1. HfTaC₂ in #123, Hf_Ta (q = 0), 32-site supercell, all Δμ = 0 relative to the elemental phases: rev-vdW-DF2 (remark: doubtful: it includes the strain energy of another functional's geometry) defect formation enthalpy ΔHf -0.9 eV
2. MoSSe, neutral S vacancy in a sheet, 36-atom cell, from the pure elements: GGA-PBEsol defect formation enthalpy ΔHf 3.1 eV
3. SnSi₄C₃Ge₂ in #8, Geᵢ (q = 0), 30-site supercell, all Δμ = 0 relative to the elemental phases: AM05 (remark: doubtful: it includes the strain energy of another functional's geometry) defect formation enthalpy ΔHf 1.4 eV
4. Ti₆GaBSb in #174, V_Ti (q = 0) (14-fold site), 27-site supercell, all Δμ = 0 relative to the elemental phases: SCAN (remark: doubtful: it includes the strain energy of another functional's geometry) defect formation enthalpy ΔHf 3.7 eV
5. Pd₆ZnHg in #187, Zn_Pd (q = 0) (site 2 of 2), 24-site supercell, all Δμ = 0 relative to the elemental phases: DFT-LDA defect formation enthalpy ΔHf -0.9 eV
6. BaPtSi in #198, Si_Pt (q = 0), 24-site supercell, all Δμ = 0 relative to the elemental phases: DFT-LDA (remark: doubtful: it includes the strain energy of another functional's geometry) defect formation enthalpy ΔHf 1.9 eV
7. Ge₂SbAsTe₅ in #156, V_Ge (q = 0) (site 2 of 2), 36-site supercell, all Δμ = 0 relative to the elemental phases: DFT-LDA (remark: doubtful: it includes the strain energy of another functional's geometry) defect formation enthalpy ΔHf 0.6 eV
8. Ga₂AlAs₂P in #119, As_Al (q = 0), 30-site supercell, all Δμ = 0 relative to the elemental phases: GGA-PBEsol (remark: doubtful: it includes the strain energy of another functional's geometry) defect formation enthalpy ΔHf 2.3 eV
9. SnSi7C8 in Pm, neutral Si vacancy (site 7 of 7), 32-atom cell, from the pure elements: PBE+D3 (remark: doubtful: it includes the strain energy of another functional's geometry) defect formation enthalpy ΔHf 7.1 eV
10. W2Mo2SSe7 in Pm, neutral Mo vacancy (next to 6 Se), 24-atom cell, from the pure elements: r2SCAN+rVV10 (remark: doubtful: it includes the strain energy of another functional's geometry) defect formation enthalpy ΔHf 5.2 eV
11. monoclinic gallium telluride in #12, V_Ga (q = 0) (site 1 of 3), Ga-rich limit, 36-atom supercell: r²SCAN (remark: doubtful: it includes the strain energy of another functional's geometry) defect formation enthalpy ΔHf 1.8 eV
12. Ge2Si7C3 in Cm, neutral C vacancy (site 2 of 3), 36-atom cell, from the pure elements: MS2 (remark: doubtful: it includes the strain energy of another functional's geometry) defect formation enthalpy ΔHf 0.8 eV
13. MgZn₃O₄ in #221, Mg_Zn (q = 0), 32-site supercell, all Δμ = 0 relative to the elemental phases: PBEsol+D3 (remark: doubtful: it includes the strain energy of another functional's geometry) defect formation enthalpy ΔHf -2.8 eV
14. Y₃ScIn₄Al₄N₁₂ in #156, V_In (q = 0) (site 1 of 2), 24-site supercell, all Δμ = 0 relative to the elemental phases: GGA-PBE (remark: doubtful: it includes the strain energy of another functional's geometry) defect formation enthalpy ΔHf 4.0 eV
15. GeSi₃ in #156, Geᵢ (q = 0), Ge-rich limit, 36-atom supercell: GGA-PBEsol (remark: doubtful: it includes the strain energy of another functional's geometry) defect formation enthalpy ΔHf 3.0 eV
16. L12 PdAu3 in Pm-3m, neutral B interstitial, 32-atom cell, Au-rich: GGA-PBEsol defect formation enthalpy ΔHf 0.3 eV